According to DFT-r2SCAN, Ba2TiSiP4 (C2/m) has a D_calc of 3.74 g/cm3, a formation energy with respect to competing phases of 264 meV atom⁻¹ and a cohesive energy per atom of 4.20 eV atom⁻¹.
At the DFT-r2SCAN level, Ti₃MnFe₂N (Fd-3m) shows a D_calc of 6.26 g/cm3, a formation energy with respect to competing phases of 37 meV atom⁻¹, a cohesive energy per atom of 5.17 eV atom⁻¹ and a N(EF) of 0.55 per eV per atom.
At the DFT-r2SCAN level, CaZnSn2 (P4/nmm) shows a D_calc of 5.84 g/cm3, a formation energy with respect to competing phases of 112 meV atom⁻¹, a cohesive energy per atom of 2.85 eV atom⁻¹ and a N(EF) of 0.46 per eV per atom.
According to DFT-HSE06, CoFe₃In₃SnO₁₂ (P6₃mc) has a D_calc of 6.21 g/cm3 and a formation energy with respect to competing phases of 25 meV atom⁻¹.
According to DFT-r2SCAN, ZnGeSiO₅ (Pnma) has a D_calc of 4.86 g/cm3, a formation energy with respect to competing phases of 67 meV atom⁻¹ and a cohesive energy per atom of 5.20 eV atom⁻¹.
At the DFT-r2SCAN level, Be₁₅Si₂P₁₀ (Imm2) shows a D_calc of 2.26 g/cm3, a cohesive energy per atom of 3.97 eV atom⁻¹ and a N(EF) of 0.054 per eV per atom.
At the DFT-r2SCAN level, HfCrSn₂ (P4/nmm) shows a D_calc of 9.37 g/cm3, a formation energy with respect to competing phases of 31 meV atom⁻¹, a cohesive energy per atom of 4.26 eV atom⁻¹ and a N(EF) of 0.34 per eV per atom.
At the DFT-r2SCAN level, La₃InO₆ (R-3) shows a D_calc of 6.17 g/cm3, a formation energy with respect to competing phases of 31 meV atom⁻¹ and a cohesive energy per atom of 6.32 eV atom⁻¹.
According to r2SCAN+rVV10, IrTaO5 (Pmma) has a D_calc of 9.24 g/cm3, a cohesive energy per atom of 6.26 eV atom⁻¹ and a N(EF) of 0.21 per eV per atom.
At the DFT-r2SCAN level, MgBe₆C₂N₂ (R-3m) shows a D_calc of 2.76 g/cm3, a formation energy with respect to competing phases of 12 meV atom⁻¹ and a cohesive energy per atom of 5.18 eV atom⁻¹.
At the DFT-PBEsol level, CoPd₇As₂ (I4/mmm) shows a D_calc of 10.34 g/cm3, a formation energy with respect to competing phases of 109 meV atom⁻¹ and a N(EF) of 0.66 per eV per atom.
At the r2SCAN+rVV10 level, CaY2Te4 (Fd-3m) shows a D_calc of 4.56 g/cm3, a formation energy with respect to competing phases of 95 meV atom⁻¹ and a cohesive energy per atom of 4.65 eV atom⁻¹.
At the r2SCAN+rVV10 level, HfO(NO3)2 (P-1) shows a D_calc of 4.04 g/cm3, a formation energy with respect to competing phases of 31 meV atom⁻¹ and a cohesive energy per atom of 4.92 eV atom⁻¹.
In experiments on B2O3 (amorphous), the density is 1.84 g/cm³ (glass, relative density). In experiments on B2O3 (phase not stated), the cohesive energy is 3145.7 kJ/mol (298 K, standard enthalpy of atomisation). At the DFT-r2SCAN level, B₂O₃ (boron oxide) (Imm2) shows a D_calc of 3.14 g/cm3, a formation energy with respect to competing phases of 60 meV atom⁻¹ and a cohesive energy per atom of 6.66 eV atom⁻¹.
At the DFT-r2SCAN level, Ir5O8 (P-1) (no spin) shows a D_calc of 12.64 g/cm3, a cohesive energy per atom of 5.19 eV atom⁻¹ and a N(EF) of 0.452 per eV per atom.
According to r2SCAN+rVV10, ZnNi₃S₄ (R3m) has a D_calc of 5.18 g/cm3, a formation energy with respect to competing phases of 162 meV atom⁻¹, a cohesive energy per atom of 4.05 eV atom⁻¹ and a N(EF) of 0.49 per eV per atom.
According to r2SCAN+rVV10, V₃PdSb₃ (P6₃/mmc) has a D_calc of 7.81 g/cm3, a formation energy with respect to competing phases of 289 meV atom⁻¹, a cohesive energy per atom of 3.99 eV atom⁻¹ and a N(EF) of 0.54 per eV per atom.
At the DFT-PBEsol level, LiFe₃PdGa₃Al₂ (P4/nmm) shows a D_calc of 7.24 g/cm3 and a N(EF) of 0.68 per eV per atom.
At the DFT-r2SCAN level, CuGa₃Cr₈Se₁₆ (P-4m2) shows a D_calc of 5.48 g/cm3, a formation energy with respect to competing phases of 16 meV atom⁻¹, a cohesive energy per atom of 3.66 eV atom⁻¹ and a N(EF) of 0.24 per eV per atom.
According to r2SCAN+U, MnTe₆O₁₃ (R-3) has a D_calc of 5.77 g/cm3 and a formation energy with respect to competing phases of -1 meV atom⁻¹.
At the DFT-r2SCAN level, InWN3 (P21) shows a D_calc of 5.96 g/cm3, a formation energy with respect to competing phases of 171 meV atom⁻¹ and a cohesive energy per atom of 5.10 eV atom⁻¹.
At the r2SCAN+U level, NiUO₄ (I4₁md) shows a D_calc of 7.79 g/cm3 and a formation energy with respect to competing phases of 27 meV atom⁻¹.
According to r2SCAN+rVV10, SiP2N4S (P21) has a D_calc of 2.88 g/cm3, a formation energy with respect to competing phases of 42 meV atom⁻¹ and a cohesive energy per atom of 4.90 eV atom⁻¹.
At the DFT-r2SCAN level, Ca₃IrO₅ (Pnma) shows a D_calc of 5.43 g/cm3, a formation energy with respect to competing phases of 74 meV atom⁻¹, a cohesive energy per atom of 5.49 eV atom⁻¹ and a N(EF) of 0.12 per eV per atom.